Computed values

Q: What does DFT (r2SCAN) give for amorphous (ZnO)<sub>0.727</sub>(In<sub>2</sub>O<sub>3</sub>)<sub>0.212</sub>(SnO<sub>2</sub>)<sub>0.061</sub> (remark: a learned potential made the glass)?
A: The static dielectric constant is 13.6.

Task: estimate the DFT (r2SCAN) result for amorphous (Al<sub>2</sub>O<sub>3</sub>)<sub>0.297</sub>(HfO<sub>2</sub>)<sub>0.319</sub>(Sc<sub>2</sub>O<sub>3</sub>)<sub>0.152</sub>(SiO<sub>2</sub>)<sub>0.232</sub> (remark: a learned potential made the glass).
Answer: static dielectric constant 11.6

Task: estimate the DFT (r2SCAN) result for amorphous Si73Al27 oxynitride with 35% N (remark: a learned potential made the glass).
Answer: static dielectric constant 6.70

Task: estimate the DFT (r2SCAN) result for amorphous (Al<sub>2</sub>O<sub>3</sub>)<sub>0.315</sub>(SiO<sub>2</sub>)<sub>0.601</sub>(P<sub>2</sub>O<sub>5</sub>)<sub>0.084</sub> (remark: a learned potential made the glass).
Answer: static dielectric constant 5.21

Task: estimate the DFT (r2SCAN) result for amorphous LaBaOx (La:Ba = 55:45) (remark: a learned potential made the glass).
Answer: static dielectric constant 21.0

Q: What does DFT (r2SCAN) give for amorphous (In<sub>2</sub>O<sub>3</sub>)<sub>0.361</sub>(ZnO)<sub>0.49</sub>(WO<sub>3</sub>)<sub>0.15</sub> (remark: a learned potential made the glass)?
A: The static dielectric constant is 16.6.

Q: What does DFT (r2SCAN) give for amorphous Sn<sub>15</sub>Sb<sub>20</sub>Se<sub>65</sub> (remark: a learned potential made the glass)?
A: The static dielectric constant is 24.7.

Q: What does DFT (r2SCAN) give for amorphous Sn44Ga30In26 oxide (remark: a learned potential made the glass)?
A: The static dielectric constant is 14.6.

Q: What does DFT (r2SCAN) give for amorphous SiO<sub>0.563</sub>N<sub>0.958</sub> (remark: a learned potential made the glass)?
A: The static dielectric constant is 7.21.

Task: estimate the DFT (r2SCAN) result for amorphous (SnO<sub>2</sub>)<sub>0.675</sub>(Ga<sub>2</sub>O<sub>3</sub>)<sub>0.325</sub> (remark: a learned potential made the glass).
Answer: static dielectric constant 14.1

Task: estimate the DFT (r2SCAN) result for amorphous Sn8Se71S21 (remark: a learned potential made the glass).
Answer: static dielectric constant 8.99

Q: What does DFT (r2SCAN) give for amorphous (Sc<sub>2</sub>O<sub>3</sub>)<sub>0.427</sub>(Ta<sub>2</sub>O<sub>5</sub>)<sub>0.282</sub>(HfO<sub>2</sub>)<sub>0.291</sub> (remark: a learned potential made the glass)?
A: The static dielectric constant is 20.4.